compound, symmetry, system, method, remark, result
Sr2ZrGeO6, No. 225, "Al dopant on a Ge site (Al_Ge), site fraction 1/4", vdW-DF2, doubtful, net spin magnetisation per cell 0.000 μB; maximum site-projected spin moment 0.000 μB
Sc3Pd2Al3Si, No. 189, "(10-10) face, 6.1 Å thin film", GGA-PBEsol, -, surface energy 1.69 J/m^2
ordered Hf0.5Zr0.5Ag, No. 99, -, SevenNet-0 (machine-learned potential), -, elastic stiffness coefficient c44 48.31 GPa; Voigt-Reuss-Hill Poisson ratio ν_VRH 0.369
Ca2Pd4InSb3, No. 115, "neutral antisite In on the Pd sublattice (In_Pd) (site 3 of 3), 30-atom supercell, referenced to the pure elements", r²SCAN, -, energy of formation 1.45 eV